{"compound": "BiNbTi2", "space_group": "P4/mmm", "method": "r2SCAN", "color coordinate L*": 81, "colour parameter a*": -1, "CIELAB yellow-blue coordinate b*": 5, "chroma in the CIE L*a*b* colour space": 5}
{"compound": "Zn4PdSc", "space_group": "F-43m", "method": "r2SCAN", "plasma frequency ωp [eV]": 3.29, "RMS Fermi velocity [×10⁵ m/s]": 2.89, "ρλ [×10⁻¹⁶ Ω m²]": 14.2, "transport spin polarization [%]": 6}
{"compound": "Mo2YLaO8", "space_group": "I-4", "method": "r2SCAN+U", "5d orbital population per La atom (occupied states)": 1.1, "DOS-weighted average of E − E_VBM over occupied La 5d states [eV]": -5.13, "4f orbital population per La atom (occupied states)": 0.2, "DOS-weighted average of E − E_VBM over occupied La 4f states [eV]": -4.07, "4d orbital population per Y atom (occupied states)": 1.1, "DOS-weighted average of E − E_VBM over occupied Y 4d states [eV]": -5.11}
{"compound": "HoPS4", "space_group": "I41/acd", "method": "r2SCAN", "V/N [Å³ per atom]": 23}
{"compound": "LuRbGeSe3", "space_group": "P21/m", "method": "r2SCAN+rVV10", "V/N [Å³ per atom]": 30}
{"compound": "Ga2CaGeO6", "space_group": "C2/c", "method": "r2SCAN", "4p orbital population per Ge atom (occupied states)": 1.0, "DOS-weighted average of E − E_VBM over occupied Ge 4p states [eV]": -3.98, "2p orbital population per O atom (occupied states)": 5.0, "DOS-weighted average of E − E_VBM over occupied O 2p states [eV]": -2.20}
{"compound": "ErAgSi", "space_group": "P-62m", "method": "r2SCAN", "5d-projected local density of states at the Fermi level per eV per erbium atom": 0.23, "4d-projected local density of states at the Fermi level per eV per silver atom": 0.023, "3p-projected local density of states at the Fermi level per eV per silicon atom": 0.10}
{"compound": "TcKF6", "space_group": "Fm-3m", "method": "r2SCAN", "E_above_hull [meV/atom]": 25, "atomization energy per atom [eV/atom]": 4.12, "density ρ [g/cm3]": 2.27}
{"compound": "Al3Ti2Hf", "space_group": "Cmmm", "method": "r2SCAN", "density of states at the Fermi energy including spin-orbit interaction [per eV per atom]": 0.62, "E_coh (SOC) [eV/atom]": 4.77}
{"compound": "CoTi6Sb2", "space_group": "P-62m", "method": "r2SCAN", "stiffness matrix element C11 [GPa]": 222, "stiffness matrix element C12 [GPa]": 103, "stiffness matrix element C13 [GPa]": 76.1, "stiffness matrix element C33 [GPa]": 170, "stiffness matrix element C44 [GPa]": 85.7}
{"compound": "InNiMg2Ba", "space_group": "P4/mmm", "method": "r2SCAN", "average volume of barium atoms by Bader partitioning [Å3]": 30.7, "average volume of magnesium atoms by Bader partitioning [Å3]": 12.2, "average volume of nickel atoms by Bader partitioning [Å3]": 39.5, "average volume of indium atoms by Bader partitioning [Å3]": 33.3}
{"compound": "NbBa3F10", "space_group": "Cmcm", "method": "r2SCAN", "Vzz(Nb) [×10²¹ V/m²]": -10.3, "η of the EFG at Nb": 0.30, "magnitude of CQ(Nb) [MHz]": 79.5, "highest Nb NQR frequency [MHz]": 13.2}
{"compound": "MoO3", "space_group": "P6/mmm", "method": "r2SCAN", "me* [m0]": 0.28}
{"compound": "MoNiAu2", "space_group": "P4mm", "method": "r2SCAN", "real dielectric function ε1(633 nm)": -9.3, "imaginary part of the dielectric function at 633 nm": 23}
{"compound": "GaRh2CoSc4", "space_group": "R-3m", "method": "r2SCAN", "average Bader charge of Sc [e]": 1.52, "average Bader charge of Co [e]": -1.12, "average Bader charge of Rh [e]": -1.93, "average Bader charge of Ga [e]": -1.10}
{"compound": "MnAsO4·H2O", "space_group": "C2/c", "method": "HSE06", "max. abs. magnetic moment per Mn atom (within atomic spheres) [μ_B]": 3.33}
{"compound": "RuMnHf2", "space_group": "Fm-3m", "method": "r2SCAN", "density of states at the Fermi energy including spin-orbit interaction [per eV per atom]": 0.58, "E_coh (SOC) [eV/atom]": 5.76}
{"compound": "Hf3Cu4Ge2", "space_group": "P-62m", "method": "r2SCAN", "stiffness matrix element C11 [GPa]": 242, "stiffness matrix element C12 [GPa]": 96.0, "stiffness matrix element C13 [GPa]": 119, "stiffness matrix element C33 [GPa]": 238, "stiffness matrix element C44 [GPa]": 111}
{"compound": "FeV3O8", "space_group": "P-1", "method": "r2SCAN+U", "net spin moment [Bohr magnetons per atom]": 0.0}
{"compound": "C15H9Br2NO3", "space_group": "P-1", "method": "r2SCAN+rVV10", "electron effective mass at 6° from [110] [m0]": 5.0, "electron effective mass at 10° from [1−10] [m0]": 8.8}
{"compound": "Au6PdCr", "space_group": "P4/mmm", "method": "r2SCAN", "formation enthalpy [eV/atom]": -0.1}
{"compound": "ordered Mg0.2Cd0.8S", "space_group": "I-4", "method": "r2SCAN+rVV10", "modulus of rigidity [GPa]": 16.9, "elastic modulus (E) [GPa]": 46.5, "lateral contraction ratio ν": 0.38, "density ρ [g/cm3]": 4.30, "bulk modulus [GPa]": 62.5, "universal elastic anisotropy index": 1.5}
{"compound": "Ba3OSeS", "space_group": "P21/m", "method": "r2SCAN+rVV10", "bandgap pressure coefficient αP [meV/GPa]": 49.8, "theoretical ∂Eg/∂(ln V) [eV]": -1.10, "bulk modulus [GPa]": 22.0}
{"compound": "NiCo2Hf2", "space_group": "Immm", "method": "r2SCAN", "magnitude of CQ(Co) [MHz]": 10.8, "highest Co NQR frequency [MHz]": 2.28, "Vzz(Ni) [×10²¹ V/m²]": 2.08, "η of the EFG at Ni": 0.13, "magnitude of CQ(Ni) [MHz]": 8.13, "highest Ni NQR frequency [MHz]": 4.08}